Relaxed structures from a DFT study of B on C's site at the C core of the 90° Shockley partial in SiC (F-43m)

They can include metastable forms and reference structures, such as a clean host or a free molecule. Learned potentials proposed many of the starting structures, and made any amorphous part.

The defect in the dipole's cell (BC287Si288, charge -1), relaxed in r2SCAN:
576
Lattice="15.0888 -15.1411 0.0158 16.9147 15.1411 -0.0209 0 0 12.3218" pbc="T T T"
Si 17.458 -12.284 0.011
C 12.06 -10.412 0.01
Si 13.837 -9.778 0.009
C 8.442 -7.875 0.016
C 13.826 -7.881 0.006
Si 15.609 -7.253 0.006
C 15.647 -5.362 0.005
C 20.93 -5.382 0.006
Si 22.704 -4.785 0.022
Si 6.6 -4.692 0.011
Si 17.435 -4.732 0.003
C 22.758 -2.902 0.023
C 27.851 -2.927 0.011
C 6.524 -2.8 0.006
C 17.54 -2.844 0.001
Si 2.873 -2.194 0.011
Si 14.034 -2.197 0.002
C 2.616 -0.307 0.033
C 14.292 -0.314 0.003
Si 0.81 0.322 0.005
Si 6.05 0.362 0.017
C 16.272 2.211 -0.002
C 21.653 2.166 -0.007
C 27.299 2.154 0.016
Si 18.076 2.842 -0.005
Si 29.05 2.827 -0.002
Si 12.822 2.897 -0.001
C 18.15 4.735 0.001
C 23.532 4.714 0.042
C 12.866 4.762 0.005
Si 25.346 5.327 -0.004
Si 14.629 5.376 0.002
Si 19.951 5.355 0.004
C 9.341 7.238 -0.003
C 14.636 7.253 0.006
C 19.965 7.256 0.002
Si 11.106 7.848 0.02
Si 16.401 7.887 0
Si 21.756 7.892 0.007
C 11.084 9.707 0.049
C 16.363 9.774 -0.003
C 21.729 9.795 -0.003
Si 12.83 10.35 0.008
Si 18.127 10.41 -0.007
C 18.031 12.299 -0.014
Si 14.472 12.906 -0.015
Si 10.913 0.499 0.138
Si 23.526 2.767 0.082
Si 24.533 -2.329 0.178
C 25.069 -0.527 0.625
Si 8.813 0.505 1.166
C 26.599 -0.507 1.325
C 9.41 -2.73 1.448
C 14.741 -10.405 1.549
C 20.032 -10.367 1.53
Si 11.127 -9.808 1.548
Si 16.507 -9.77 1.547
C 11.13 -7.886 1.546
C 16.494 -7.883 1.545
C 21.777 -7.883 1.538
Si 12.929 -7.255 1.547
Si 18.263 -7.249 1.544
C 12.967 -5.352 1.547
C 18.295 -5.368 1.543
C 7.549 -5.292 1.548
Si 20.07 -4.751 1.545
Si 9.367 -4.66 1.508
Si 14.773 -4.73 1.546
C 20.153 -2.868 1.539
C 14.88 -2.837 1.547
Si 11.338 -2.152 1.526
Si 16.698 -2.203 1.539
C 22.176 -0.379 1.487
C 16.934 -0.318 1.526
Si 18.762 0.313 1.498
Si 30.175 0.312 1.513
C 3.262 2.23 1.534
C 13.644 2.218 1.541
C 18.945 2.202 1.534
C 8.447 2.318 1.465
Si 26.262 2.718 1.539
Si 15.422 2.849 1.54
Si 20.781 2.807 1.535
Si 4.983 2.904 1.516
Si 10.199 2.945 1.524
C 15.493 4.736 1.542
C 20.839 4.716 1.546
C 26.241 4.664 1.534
C 10.219 4.793 1.538
Si 6.697 5.402 1.507
Si 11.989 5.378 1.545
Si 17.274 5.368 1.54
C 17.289 7.26 1.541
Si 13.749 7.87 1.548
Si 19.071 7.892 1.54
C 19.04 9.789 1.536
Si 15.463 10.394 1.538
Si 20.82 10.434 1.535
C 15.373 12.278 1.526
Si 17.109 12.931 1.525
C 16.89 14.821 1.52
C 13.064 -12.935 1.551
Si 14.818 -12.295 1.553
Si 23.548 -7.295 1.55
Si 7.543 -7.229 1.557
C 23.544 -5.449 1.559
Si 25.296 -4.846 1.628
C 3.824 -2.81 1.556
Si 21.93 -2.267 1.551
Si 26.971 -2.338 1.559
Si 5.609 -2.142 1.568
C 5.336 -0.255 1.613
C 11.755 -0.3 1.589
Si 3.48 0.345 1.564
Si 13.499 0.327 1.558
Si 22.649 5.341 1.568
C 11.99 7.239 1.557
C 22.662 7.267 1.555
C 13.716 9.744 1.551
C 25.271 -3.011 1.722
C 24.378 2.106 1.684
Si 23.931 0.235 1.865
C 9.091 -0.276 2.893
Si 8.6 -2.103 3.021
C 29.281 -0.338 3.013
Si 21.345 0.272 3.016
Si 27.401 0.262 2.963
Si 7.578 2.947 3.014
C 7.58 4.801 3.042
C 15.72 -12.925 3.091
Si 17.466 -12.285 3.093
C 12.05 -10.422 3.087
C 17.397 -10.401 3.087
Si 13.832 -9.784 3.086
Si 19.15 -9.76 3.081
C 8.441 -7.882 3.095
C 13.824 -7.887 3.085
C 19.133 -7.888 3.082
Si 15.608 -7.256 3.085
Si 20.897 -7.273 3.08
Si 10.235 -7.233 3.082
C 15.647 -5.366 3.084
C 20.906 -5.417 3.085
C 10.257 -5.301 3.07
Si 22.673 -4.845 3.091
Si 12.081 -4.705 3.086
Si 17.434 -4.734 3.082
Si 6.651 -4.635 3.093
C 22.678 -3.02 3.088
C 27.853 -2.91 3.107
C 12.165 -2.805 3.096
C 17.537 -2.847 3.08
C 6.646 -2.666 3.092
Si 2.866 -2.195 3.089
Si 14.025 -2.192 3.09
Si 19.329 -2.221 3.076
C 2.624 -0.305 3.088
C 14.294 -0.309 3.111
C 19.547 -0.334 3.055
Si 0.823 0.324 3.072
Si 10.863 0.346 3.091
Si 16.103 0.324 3.085
C 11.012 2.236 3.059
C 16.277 2.211 3.079
C 21.65 2.16 3.098
C 27.243 2.162 3.063
C 5.823 2.352 3.068
Si 18.079 2.841 3.074
Si 29.03 2.816 3.059
Si 12.787 2.853 3.076
C 12.845 4.732 3.084
C 18.154 4.737 3.079
C 23.541 4.686 3.129
Si 25.349 5.324 3.082
Si 9.343 5.398 3.073
Si 14.618 5.361 3.082
Si 19.954 5.361 3.082
C 9.339 7.25 3.083
C 14.629 7.242 3.086
C 19.974 7.269 3.081
Si 11.109 7.843 3.104
Si 16.396 7.882 3.081
Si 21.769 7.912 3.086
C 11.094 9.691 3.133
C 16.36 9.77 3.078
C 21.76 9.837 3.077
Si 12.829 10.354 3.097
Si 18.123 10.408 3.074
C 18.026 12.297 3.065
Si 14.466 12.916 3.058
Si 6.013 0.502 3.215
Si 23.532 2.756 3.192
Si 24.361 -2.349 3.268
C 23.847 -0.518 3.735
Si 8.105 0.51 4.25
C 22.304 -0.502 4.404
C 8.437 2.32 4.549
C 13.04 -12.939 4.622
Si 14.808 -12.301 4.628
C 14.735 -10.409 4.628
C 20.031 -10.363 4.63
Si 11.147 -9.784 4.628
Si 16.503 -9.774 4.627
C 11.14 -7.873 4.622
C 16.49 -7.887 4.626
C 21.779 -7.881 4.621
Si 18.26 -7.254 4.622
Si 23.548 -7.284 4.637
Si 7.542 -7.233 4.636
Si 12.934 -7.25 4.624
C 12.972 -5.352 4.621
C 18.289 -5.376 4.624
C 23.546 -5.431 4.645
C 7.548 -5.298 4.632
Si 20.063 -4.765 4.623
Si 9.364 -4.664 4.622
Si 14.776 -4.73 4.623
C 20.137 -2.893 4.62
C 3.806 -2.827 4.624
C 14.886 -2.841 4.623
C 9.402 -2.734 4.619
Si 21.91 -2.327 4.611
Si 26.961 -2.273 4.634
Si 16.7 -2.204 4.62
Si 5.574 -2.143 4.628
C 26.736 -0.383 4.55
C 16.937 -0.319 4.62
Si 3.418 0.336 4.647
Si 13.435 0.339 4.647
Si 18.743 0.316 4.602
Si 30.151 0.309 4.572
C 3.257 2.23 4.622
C 13.63 2.22 4.62
C 18.94 2.206 4.616
Si 15.417 2.846 4.617
Si 20.771 2.821 4.62
Si 26.337 2.803 4.635
Si 4.979 2.91 4.62
Si 10.193 2.9 4.598
C 15.489 4.734 4.621
C 20.835 4.724 4.626
C 26.278 4.711 4.62
C 10.215 4.765 4.609
Si 22.646 5.343 4.648
Si 6.699 5.401 4.593
Si 11.984 5.367 4.626
Si 17.272 5.366 4.619
C 11.988 7.231 4.639
C 17.287 7.257 4.62
C 22.661 7.265 4.63
Si 13.748 7.865 4.628
Si 19.068 7.889 4.62
C 13.718 9.737 4.63
C 19.035 9.783 4.614
Si 15.463 10.396 4.617
Si 20.813 10.427 4.614
C 15.371 12.285 4.604
Si 17.11 12.933 4.603
C 16.89 14.825 4.585
Si 25.304 -4.828 4.685
C 25.281 -2.979 4.742
Si 11.295 -2.155 4.651
C 5.163 -0.281 4.682
C 11.573 -0.27 4.694
C 24.555 2.143 4.741
Si 24.987 0.26 4.957
C 7.825 -0.283 5.96
Si 21.515 0.262 6.049
Si 8.319 -2.137 6.093
C 19.632 -0.338 6.102
C 29.362 -0.34 6.128
Si 27.565 0.264 6.085
C 21.681 2.16 6.134
C 5.874 2.257 6.144
Si 7.588 2.934 6.102
C 7.579 4.789 6.128
Si 9.345 5.386 6.147
C 18.031 12.3 6.147
Si 14.47 12.908 6.145
C 15.713 -12.926 6.169
Si 17.459 -12.284 6.171
C 12.054 -10.415 6.171
C 17.396 -10.397 6.168
Si 13.835 -9.779 6.17
Si 19.148 -9.742 6.162
C 8.442 -7.879 6.177
C 13.824 -7.883 6.167
C 19.138 -7.869 6.163
Si 15.608 -7.254 6.166
Si 20.908 -7.254 6.162
Si 10.24 -7.242 6.164
C 15.646 -5.363 6.166
C 20.929 -5.382 6.167
C 10.272 -5.327 6.15
Si 22.703 -4.786 6.183
Si 6.6 -4.692 6.171
Si 12.09 -4.716 6.162
Si 17.434 -4.733 6.164
C 22.755 -2.902 6.185
C 27.847 -2.92 6.17
C 6.524 -2.801 6.166
C 12.195 -2.823 6.161
C 17.539 -2.845 6.161
Si 2.874 -2.193 6.172
Si 14.034 -2.198 6.163
Si 19.34 -2.219 6.153
C 2.616 -0.306 6.193
C 14.292 -0.315 6.164
Si 0.81 0.323 6.165
Si 16.092 0.323 6.151
Si 6.05 0.362 6.178
C 16.269 2.211 6.157
C 27.267 2.157 6.166
C 11.069 2.345 6.153
Si 18.071 2.843 6.153
Si 23.543 2.755 6.221
Si 29.042 2.827 6.155
Si 12.822 2.896 6.161
C 18.148 4.735 6.16
C 23.544 4.688 6.186
C 12.866 4.761 6.167
Si 25.349 5.328 6.166
Si 14.629 5.376 6.164
Si 19.947 5.358 6.164
C 9.341 7.239 6.158
C 14.636 7.253 6.167
C 19.963 7.258 6.162
Si 11.106 7.849 6.181
Si 16.4 7.888 6.161
Si 21.754 7.894 6.165
C 11.084 9.709 6.209
C 16.364 9.774 6.158
C 21.728 9.797 6.155
Si 12.829 10.353 6.168
Si 18.127 10.411 6.154
Si 24.526 -2.323 6.333
Si 10.913 0.499 6.299
C 25.058 -0.503 6.769
Si 8.813 0.505 7.327
C 26.593 -0.497 7.481
C 9.41 -2.73 7.609
C 22.172 -0.382 7.648
C 8.447 2.318 7.626
C 13.062 -12.934 7.704
Si 14.817 -12.295 7.709
C 14.741 -10.405 7.709
C 20.032 -10.367 7.691
Si 11.128 -9.807 7.715
Si 16.506 -9.771 7.708
C 11.13 -7.885 7.708
C 16.493 -7.884 7.706
C 21.777 -7.884 7.698
Si 12.929 -7.254 7.709
Si 18.263 -7.25 7.704
Si 23.548 -7.295 7.711
Si 7.543 -7.228 7.719
C 12.967 -5.351 7.708
C 18.294 -5.369 7.704
C 23.544 -5.45 7.719
C 7.55 -5.292 7.707
Si 20.069 -4.752 7.706
Si 9.367 -4.66 7.669
Si 14.773 -4.73 7.707
C 20.151 -2.87 7.7
C 3.824 -2.81 7.716
C 14.879 -2.837 7.708
Si 21.928 -2.27 7.716
Si 26.966 -2.331 7.719
Si 11.338 -2.151 7.687
Si 16.698 -2.204 7.7
Si 5.609 -2.142 7.729
C 11.755 -0.299 7.75
C 16.933 -0.318 7.686
Si 3.48 0.345 7.725
Si 13.499 0.327 7.719
Si 18.76 0.313 7.659
Si 30.174 0.313 7.674
C 3.262 2.23 7.694
C 13.644 2.218 7.702
C 18.945 2.202 7.682
Si 26.262 2.721 7.721
Si 15.422 2.849 7.701
Si 20.78 2.806 7.689
Si 4.983 2.904 7.677
Si 10.199 2.945 7.685
C 15.493 4.735 7.703
C 20.84 4.716 7.699
C 26.243 4.667 7.7
C 10.219 4.793 7.699
Si 22.651 5.341 7.724
Si 6.697 5.402 7.668
Si 11.989 5.379 7.706
Si 17.274 5.368 7.702
C 11.989 7.24 7.718
C 17.289 7.26 7.702
C 22.662 7.266 7.704
Si 13.748 7.871 7.708
Si 19.071 7.892 7.701
C 13.716 9.745 7.71
C 19.04 9.79 7.697
Si 15.463 10.395 7.698
Si 20.82 10.434 7.696
C 15.372 12.279 7.686
Si 17.109 12.931 7.685
C 16.889 14.822 7.679
Si 25.294 -4.841 7.786
C 5.336 -0.255 7.774
C 24.371 2.111 7.791
C 25.266 -3.003 7.876
Si 23.924 0.237 8.037
C 9.091 -0.276 9.054
Si 27.402 0.267 9.136
C 15.718 -12.926 9.249
C 12.056 -10.419 9.249
C 17.396 -10.402 9.247
Si 13.834 -9.782 9.248
Si 19.15 -9.76 9.242
C 13.826 -7.885 9.247
C 19.132 -7.889 9.243
Si 15.609 -7.255 9.246
Si 20.896 -7.275 9.241
Si 10.236 -7.229 9.246
C 15.648 -5.365 9.245
C 20.903 -5.42 9.246
C 10.258 -5.298 9.231
Si 12.082 -4.703 9.248
Si 17.434 -4.734 9.244
C 22.674 -3.03 9.249
C 17.537 -2.847 9.241
Si 2.866 -2.196 9.25
Si 19.329 -2.22 9.238
Si 8.6 -2.103 9.182
C 2.624 -0.305 9.248
C 19.545 -0.334 9.216
C 29.284 -0.339 9.173
Si 0.822 0.324 9.232
Si 16.104 0.323 9.246
Si 21.343 0.278 9.176
C 11.013 2.236 9.22
C 16.279 2.211 9.238
C 21.623 2.163 9.237
C 27.271 2.163 9.215
C 5.822 2.352 9.229
Si 18.082 2.841 9.233
Si 29.037 2.818 9.217
Si 7.578 2.947 9.175
Si 12.788 2.853 9.237
C 12.845 4.733 9.244
C 18.156 4.736 9.238
C 7.58 4.801 9.203
Si 9.343 5.398 9.234
Si 14.618 5.361 9.243
Si 19.957 5.358 9.242
C 9.339 7.249 9.243
C 14.629 7.242 9.246
C 19.975 7.268 9.24
Si 16.396 7.882 9.242
Si 21.771 7.909 9.245
C 16.36 9.769 9.238
C 21.761 9.835 9.236
Si 18.124 10.407 9.235
C 18.026 12.296 9.226
Si 14.466 12.916 9.218
Si 17.465 -12.286 9.253
C 8.442 -7.876 9.255
Si 22.67 -4.85 9.253
Si 6.652 -4.635 9.254
C 27.853 -2.912 9.263
C 12.165 -2.804 9.257
C 6.646 -2.665 9.252
Si 14.025 -2.191 9.251
C 14.295 -0.308 9.272
Si 10.863 0.346 9.252
Si 23.513 2.775 9.331
C 23.533 4.713 9.271
Si 25.349 5.328 9.251
Si 11.108 7.844 9.263
C 11.093 9.694 9.291
Si 12.829 10.355 9.255
Si 24.357 -2.357 9.428
Si 6.013 0.502 9.376
C 23.854 -0.542 9.882
Si 8.105 0.51 10.411
C 22.309 -0.503 10.558
C 26.752 -0.407 10.716
Si 30.153 0.309 10.733
C 8.437 2.32 10.71
C 16.892 14.824 10.746
C 13.045 -12.939 10.783
Si 14.809 -12.301 10.789
C 14.737 -10.408 10.789
C 20.03 -10.364 10.791
Si 11.152 -9.772 10.789
Si 16.504 -9.774 10.788
C 11.149 -7.861 10.783
C 16.49 -7.886 10.787
C 21.779 -7.882 10.782
Si 18.26 -7.254 10.783
Si 23.548 -7.285 10.799
Si 7.543 -7.23 10.797
Si 12.938 -7.244 10.786
C 18.289 -5.376 10.785
C 23.546 -5.433 10.806
C 7.549 -5.295 10.793
C 12.976 -5.347 10.782
Si 20.063 -4.765 10.784
Si 25.304 -4.829 10.846
Si 9.364 -4.662 10.784
Si 14.778 -4.728 10.785
C 20.138 -2.893 10.782
C 3.806 -2.829 10.784
C 14.887 -2.84 10.784
C 9.403 -2.732 10.78
Si 21.912 -2.325 10.77
Si 26.967 -2.28 10.796
Si 11.295 -2.154 10.812
Si 16.701 -2.203 10.782
Si 5.574 -2.143 10.789
C 5.162 -0.281 10.843
C 16.938 -0.319 10.782
Si 3.418 0.336 10.808
Si 13.435 0.339 10.808
Si 18.743 0.317 10.763
C 3.255 2.23 10.783
C 13.633 2.22 10.781
C 18.938 2.206 10.777
Si 15.42 2.845 10.778
Si 20.772 2.818 10.781
Si 26.35 2.811 10.799
Si 4.978 2.91 10.781
Si 10.193 2.9 10.759
C 15.491 4.733 10.782
C 20.836 4.724 10.786
C 26.3 4.739 10.78
C 10.215 4.765 10.77
Si 22.648 5.344 10.809
Si 6.699 5.4 10.754
Si 11.984 5.368 10.787
Si 17.274 5.364 10.78
C 11.988 7.231 10.799
C 17.288 7.256 10.781
C 22.661 7.269 10.79
Si 13.748 7.865 10.788
Si 19.07 7.887 10.781
C 13.718 9.737 10.789
C 19.036 9.782 10.775
Si 15.462 10.396 10.777
Si 20.814 10.424 10.775
C 15.371 12.284 10.764
Si 17.109 12.932 10.764
C 25.283 -2.984 10.903
C 11.574 -0.269 10.855
B 24.539 2.14 10.894
Si 25.001 0.243 11.123
C 7.825 -0.283 12.121
Si 21.521 0.272 12.207
Si 27.569 0.261 12.245
C 15.712 -12.926 12.332
C 17.396 -10.397 12.329
Si 19.148 -9.742 12.324
C 19.139 -7.869 12.324
Si 20.908 -7.254 12.322
Si 10.24 -7.239 12.323
C 10.273 -5.324 12.312
Si 12.091 -4.714 12.322
C 12.195 -2.822 12.322
Si 19.341 -2.217 12.313
Si 8.319 -2.137 12.254
C 19.633 -0.337 12.263
C 29.367 -0.343 12.291
Si 16.093 0.323 12.313
C 5.874 2.257 12.305
C 11.069 2.345 12.314
Si 7.587 2.933 12.263
C 7.579 4.788 12.289
Si 9.344 5.385 12.309
